Simulation summary

Within optB88-vdW//r2SCAN+rVV10, the reaction O-H* + MoO2Cl2 → O-MoO2Cl* + HCl at a full inhibitor layer of ethanethiol (bound by EtSH + OH* → C2H5S* + H2O; 4.5 per nm²), less one molecule per cell, on amorphous Al2O3 with 7.2 OH per nm² (1.11 nm² cell) (remark: not checked against measurements; one patch of a glass that a learned potential made; the slab has a lower form) is found to have a transition-state energy (relative to the separated reactants) of -0.57 eV, an activation barrier (from the adsorbed state) of 0.57 eV, a reaction energy (from the separated reactants to the adsorbed products) of -0.85 eV and a reaction energy (from the separated reactants to the separated products) of -0.60 eV.

Within ωB97M-V//r2SCAN+rVV10, the reaction [C2H3O2]* + HfCp(OMe)3 → OMe* + [C2H3O2]Hf(C5H5)(OMe)2 (HfCp(OMe)3 = (cyclopentadienyl)trimethoxohafnium) at a full inhibitor layer of acetic acid (bound by AcOH + OH* → C2H3O2* + H2O; 3.4 per nm²), less one molecule per cell, on non-crystalline SiO2 with 4.1 surface OH groups per square nanometer (in-plane cell area 1.45 nm²) (remark: not checked against measurements; one patch of a glass that a learned potential made; the slab has a lower form) is found to have a transition-state energy (relative to the separated reactants) of -0.18 eV, an activation barrier (from the adsorbed state) of 1.11 eV, a reaction energy (from the separated reactants to the adsorbed products) of -0.94 eV and a reaction energy (from the separated reactants to the separated products) of -0.36 eV.

The reaction Hf-O + NH3 → Hf-NH2 + H-O of one molecule with one Hf-O bond in a-HfO2 (at one Hf–O–Hf bridge of 113° chosen for a low-energy transition state and product, scissile bond 1.92 Å, 7 O around the attacked Hf, 2 Hf around the leaving O) was studied in r2SCAN on r2SCAN+rVV10 geometries (remark: barely checked against measurements; a learned potential made the glass; other bonds change too; probably about 0.2 eV too low, to judge by coupled cluster on molecules; the search is unsure in glasses with a metal; the attacked bond doesn't fully break), where its transition-state energy (relative to the free gas and the empty glass) equals 0.39 eV.

Within r2SCAN+rVV10, the reaction [C5H7O2]* + MoOF4 → F* + [C5H7O2]MoOF3 at a full inhibitor layer of acetylacetone (enol) (bound by Hacac + NH2* → C5H7O2* + NH3; 3.4 per nm²), less one molecule per cell, on amorphous Si3N4 with 4.3 NH2 and 4.3 NH per 100 Å² of surface (in-plane cell area 1.16 nm²) (remark: not checked against measurements; an unconfirmed saddle; its edge-sharing tetrahedra may be unusually reactive; one patch of a glass that a learned potential made; the slab has a lower form) is found to have a transition-state energy (relative to the separated reactants) of 1.05 eV and an activation barrier (from the adsorbed state) of 2.36 eV.

The reaction Hf(NMe2)4 → Hf(NMe2)3* + NMe2* (Hf(NMe2)4 = tetrakis(dimethylamido)hafnium) at a full inhibitor layer of trichloro(propyl)silane (bound by Si(nPr)Cl3 → SiC3H7* + 3 Cl*; 1.3 per nm²) on clean W(110) (in-plane cell area 1.48 nm²) was studied in r2SCAN+rVV10 (remark: not checked against measurements; from a constrained structure, not a true saddle; the inhibitors move aside, over an unknown barrier), where its transition-state energy (relative to the separated reactants) equals -1.15 eV, its activation barrier (from the adsorbed state) equals 0.41 eV and its shift of the transition-state energy by the inhibitor (inhibited less uninhibited surface, each at its best site) equals 2.43 eV.

The reaction [C2H3O2]* + Ru(chd)(CO)3 → [C2H3O2]Ru(chd)(CO)2* + CO (Ru(chd)(CO)3 = tricarbonyl(1,3-cyclohexadiene)ruthenium) at a full inhibitor layer of acetic acid (bound by AcOH → C2H3O2* + ½ H2; 7.6 per nm²), less one molecule per cell, on clean Ru(0001) (in-plane cell area 1.57 nm²) was studied in optB88-vdW//r2SCAN+rVV10 (remark: not checked against measurements; from a constrained structure, not a true saddle), where its transition-state energy (relative to the separated reactants) equals 1.70 eV and its activation barrier (from the adsorbed state) equals 2.32 eV.

The reaction Ta(NMe2)5 → Ta(NMe2)4* + NMe2* (Ta(NMe2)5 = pentakis(dimethylamido)tantalum) at a full inhibitor layer of acetylacetone (enol) (bound by Hacac → C5H7O2* + ½ H2; 2.7 per nm²) on bare Cu(111) (1.48 nm² cell) was studied in optB88-vdW//r2SCAN+rVV10 (remark: not checked against measurements; an unconfirmed saddle; the inhibitors move aside, over an unknown barrier), where its transition-state energy (relative to the separated reactants) equals 1.28 eV, its activation barrier (from the adsorbed state) equals 2.16 eV and its shift of the transition-state energy by the inhibitor (inhibited less uninhibited surface, each at its best site) equals 1.21 eV.

The reaction MoO2Cl2 → MoO2Cl* + Cl* at a full inhibitor layer of ethanol (bound by EtOH → C2H5O* + ½ H2; 5.9 per nm²) on clean Mo(110) (in-plane cell area 1.54 nm²) was studied in optB88-vdW//r2SCAN+rVV10 (remark: not checked against measurements; the inhibitors move aside, over an unknown barrier; the top may be a constrained point on the way into the layer), where its transition-state energy (relative to the separated reactants) equals -0.87 eV.

Within optB88-vdW//r2SCAN+rVV10, the reaction [C4H7O]* + RuCp2 → C5H5* + [C4H7O]Ru(C5H5)* (RuCp2 = bis(cyclopentadienyl)ruthenium) at a full inhibitor layer of butanal (bound by butanal → C4H7O* + ½ H2; 5.6 per nm²), less one molecule per cell, on bare TiN(100) (1.78 nm² cell) (remark: not checked against measurements; from a constrained structure, not a true saddle; the constraint may raise the top) is found to have a transition-state energy (relative to the separated reactants) of 2.73 eV and an activation barrier (from the adsorbed state) of 3.48 eV.